{"compound": "Mn3Ir", "space_group": "P6_3/mmc", "method": "DFT (r2SCAN)", "per-atom electron population of the occupied Mn(3d) states": 5.6, "EF-referenced center of mass of the occupied Mn 3d partial DOS [eV]": -3.22, "per-atom electron population of the occupied Ir(5d) states": 8.3, "EF-referenced center of mass of the occupied Ir 5d partial DOS [eV]": -3.02}
{"compound": "Zr3C", "space_group": "R-3m", "method": "DFT (r2SCAN)", "per-atom electron population of the occupied Zr(4d) states": 2.9, "EF-referenced center of mass of the occupied Zr 4d partial DOS [eV]": -1.67, "per-atom electron population of the occupied C(2p) states": 3.3, "EF-referenced center of mass of the occupied C 2p partial DOS [eV]": -3.12}
{"compound": "Mg3Ir5Si2", "space_group": "P4/mbm", "method": "DFT (r2SCAN)", "per-atom electron population of the occupied Ir(5d) states": 8.4, "EF-referenced center of mass of the occupied Ir 5d partial DOS [eV]": -2.93, "per-atom electron population of the occupied Si(3p) states": 2.9, "EF-referenced center of mass of the occupied Si 3p partial DOS [eV]": -5.30}
{"compound": "InV(PO4)2", "space_group": "C2/m", "method": "r²SCAN+U", "per-atom electron population of the occupied In(5s) states": 0.5, "occupied In 5s band centre relative to the VBM [eV]": -7.51, "per-atom electron population of the occupied In(5p) states": 0.7, "occupied In 5p band centre relative to the VBM [eV]": -6.08, "per-atom electron population of the occupied V(3d) states": 3.0, "occupied V 3d band centre relative to the VBM [eV]": -2.20}
{"compound": "NiAsTe4", "space_group": "P2/m", "method": "r²SCAN+rVV10", "per-atom electron population of the occupied Ni(3d) states": 8.8, "EF-referenced center of mass of the occupied Ni 3d partial DOS [eV]": -2.54, "per-atom electron population of the occupied As(4s) states": 1.8, "EF-referenced center of mass of the occupied As 4s partial DOS [eV]": -11.01, "per-atom electron population of the occupied As(4p) states": 3.1, "EF-referenced center of mass of the occupied As 4p partial DOS [eV]": -4.47}
{"compound": "Ca2AgGa7", "space_group": "P-4m2", "method": "DFT (r2SCAN)", "per-atom electron population of the occupied Ag(4d) states": 9.7, "EF-referenced center of mass of the occupied Ag 4d partial DOS [eV]": -5.41, "per-atom electron population of the occupied Ga(4s) states": 1.1, "EF-referenced center of mass of the occupied Ga 4s partial DOS [eV]": -6.82, "per-atom electron population of the occupied Ga(4p) states": 2.4, "EF-referenced center of mass of the occupied Ga 4p partial DOS [eV]": -3.44}
{"compound": "Rh8SnGe2", "space_group": "Immm", "method": "DFT (r2SCAN)", "per-atom electron population of the occupied Rh(4d) states": 8.3, "EF-referenced center of mass of the occupied Rh 4d partial DOS [eV]": -2.61, "per-atom electron population of the occupied Sn(5s) states": 1.3, "EF-referenced center of mass of the occupied Sn 5s partial DOS [eV]": -8.69, "per-atom electron population of the occupied Sn(5p) states": 2.5, "EF-referenced center of mass of the occupied Sn 5p partial DOS [eV]": -4.39}
{"compound": "Hf3B3C", "space_group": "Cmcm", "method": "DFT (r2SCAN)", "per-atom electron population of the occupied Hf(5d) states": 2.9, "per-atom electron population of the occupied B(2p) states": 2.5, "per-atom electron population of the occupied C(2p) states": 3.4, "EF-referenced center of mass of the occupied C 2p partial DOS [eV]": -3.15}
{"compound": "54R-zinc monosulfide", "space_group": "R3m", "method": "DFT (r2SCAN)", "per-atom electron population of the occupied Zn(3d) states": 10, "occupied Zn 3d band centre relative to the VBM [eV]": -6.13, "per-atom electron population of the occupied S(3p) states": 5.2, "occupied S 3p band centre relative to the VBM [eV]": -2.62}
{"compound": "Au10Ga2Bi", "space_group": "P-1", "method": "DFT (r2SCAN)", "per-atom electron population of the occupied Au(5d) states": 9.7, "EF-referenced center of mass of the occupied Au 5d partial DOS [eV]": -4.41, "per-atom electron population of the occupied Ga(4s) states": 1.3, "EF-referenced center of mass of the occupied Ga 4s partial DOS [eV]": -6.98, "per-atom electron population of the occupied Ga(4p) states": 2.3, "EF-referenced center of mass of the occupied Ga 4p partial DOS [eV]": -4.33}
{"compound": "ZrNi2Pt", "space_group": "Cmcm", "method": "DFT (r2SCAN)", "per-atom electron population of the occupied Zr(4d) states": 3.1, "EF-referenced center of mass of the occupied Zr 4d partial DOS [eV]": -3.23, "per-atom electron population of the occupied Ni(3d) states": 8.9, "EF-referenced center of mass of the occupied Ni 3d partial DOS [eV]": -1.92, "per-atom electron population of the occupied Pt(5d) states": 8.9, "EF-referenced center of mass of the occupied Pt 5d partial DOS [eV]": -4.15}
{"compound": "Ca3(SO4)3·2H2O", "space_group": "C2", "method": "DFT (r2SCAN)", "per-atom electron population of the occupied H(1s) states": 0.4, "occupied H 1s band centre relative to the VBM [eV]": -6.15, "per-atom electron population of the occupied S(3p) states": 1.2, "occupied S 3p band centre relative to the VBM [eV]": -5.94, "per-atom electron population of the occupied O(2p) states": 5.0, "occupied O 2p band centre relative to the VBM [eV]": -2.70}
{"compound": "BaMgAg2Ga", "space_group": "Imm2", "method": "DFT (r2SCAN)", "per-atom electron population of the occupied Ba(5p) states": 6.0, "EF-referenced center of mass of the occupied Ba 5p partial DOS [eV]": -13.85, "per-atom electron population of the occupied Ag(4d) states": 9.9, "EF-referenced center of mass of the occupied Ag 4d partial DOS [eV]": -5.03, "per-atom electron population of the occupied Ga(4s) states": 1.6, "EF-referenced center of mass of the occupied Ga 4s partial DOS [eV]": -6.09}
{"compound": "MgTa2Co3Sb3", "space_group": "Cc", "method": "DFT (r2SCAN)", "per-atom electron population of the occupied Ta(5d) states": 4.1, "occupied Ta 5d band centre relative to the VBM [eV]": -2.39, "per-atom electron population of the occupied Co(3d) states": 8.1, "occupied Co 3d band centre relative to the VBM [eV]": -1.61, "per-atom electron population of the occupied Sb(5s) states": 1.5, "occupied Sb 5s band centre relative to the VBM [eV]": -10.20}
{"compound": "ordered Hf1.5Zr0.5Zn", "space_group": "P4/mmm", "method": "DFT (r2SCAN)", "per-atom electron population of the occupied Hf(5d) states": 3.3, "EF-referenced center of mass of the occupied Hf 5d partial DOS [eV]": -1.79, "per-atom electron population of the occupied Zr(4d) states": 3.2, "EF-referenced center of mass of the occupied Zr 4d partial DOS [eV]": -1.49, "per-atom electron population of the occupied Zn(3d) states": 9.9, "EF-referenced center of mass of the occupied Zn 3d partial DOS [eV]": -7.41}
{"compound": "KCuTiTeSe2", "space_group": "Cmcm", "method": "r²SCAN+rVV10", "per-atom electron population of the occupied Te(5s) states": 1.8, "EF-referenced center of mass of the occupied Te 5s partial DOS [eV]": -11.72, "per-atom electron population of the occupied Te(5p) states": 4.6, "EF-referenced center of mass of the occupied Te 5p partial DOS [eV]": -3.22, "per-atom electron population of the occupied Se(4p) states": 4.8, "EF-referenced center of mass of the occupied Se 4p partial DOS [eV]": -3.37}